First-principles data

Crystal & Space group & Case & Functional & Remark & Result \\
\hline
a shorted capacitor of wurtzite AlN (0001) between Al(110) electrodes & - & 8 cation planes thick, fcc Al strained to fit the film, abrupt single-domain model & TASK on r2SCAN+rVV10 geometries & not checked against measurements & out-of-plane E-field in the film (negative if depolarizing) 0.6 MV/cm \\
gaseous TeH(SiMe3) & - & name: hydrido(trimethylsilyl)tellurium & r2SCAN-D4//ωB97X-D3(BJ) & not checked against measurements; the ion is at best metastable & electron affinity E(optimized neutral) − E(optimized anion) -0.05 eV; vertical detachment energy of the anion 1.50 eV \\
α-Al2O3 & R-3c & Zn on Al's site, charge -1, atom: O with 3 Al at 1.81 to 1.92 Å and 1 Zn at 2.19 Å, 2.2 Å from the defect & r2SCAN ΔSCF & such values missed their lab check & O 1s core-electron binding energy shift (ΔCEBE) relative to the pristine lattice -0.98 eV; initial-state contribution to the O 1s core-level shift relative to the perfect crystal -0.91 eV; core-hole screening component of the oxygen 1s XPS chemical shift vs. the defect-free crystal -0.07 eV \\
aqueous conversion of [NbO(NH2OH)(OH)3(H2O)] (distorted octahedral, singlet, ligand bound by 1 O on N, protonated at amine N) to [NbO(NH2O)(OH)2(H2O)2] (pentagonal bipyramidal, singlet, ligand bound by 1 O on N and 1 amine N) & - & balanced by liquid water; ligand, in any protonation state: hydroxylamine & PBE0-D3(BJ)/SMD//B3LYP-D4 with no outer waters & not checked against measurements & standard Gibbs energy difference (products − reactants) at 25 °C -2.0 kJ mol⁻¹ \\
InGaZnO$_{4}$ (amorphous, low density, 4.75 g/cm³) & - & O atom (bonded to 2 In and 1 Zn; 3.92 Å from the defect) at interstitial H (charge +1; as a hydroxyl; nearest metals Ga at 2.6 Å, In at 2.8 Å, Ga at 2.9 Å, Zn at 3.0 Å and Zn at 3.4 Å) & HSE06 on r2SCAN geometries & such values missed their lab check; a learned potential made the glass & C_Q(¹⁷O) 5.93 MHz \\
gaseous NiBr(NH2) & - & name: amidobromonickel & r2SCAN-D4//ωB97X-D3(BJ) & not checked against measurements; lacks the spin-orbit correction & IP_vert 9.33 eV \\
surface step COH(ads) → OH(ads) + C(ads) on C54-phase TiSi$_{2}$(111) with Si termination & - & - & RPBE//rev-vdW-DF2 & not checked against measurements; the surface itself rearranges & reaction energy relative to isolated adsorbed species, without coadsorbate interactions -1.45 eV \\
one ruthenium atom replacing a host atom 1.9 Å beneath the (0001) face of ferromagnetic cobalt & - & - & RPBE on rescaled rev-vdW-DF2 geometries & the same calculation in rev-vdW-DF2 missed its lab check on pure metals & formation energy of substitutional Ru on the Co site, referenced to solid Ru and ferromagnetic solid Co 0.76 eV; segregation energy E$_{seg}$ with respect to the same type of site at a depth of 4.0 Å (negative if this site is favoured) 0.09 eV \\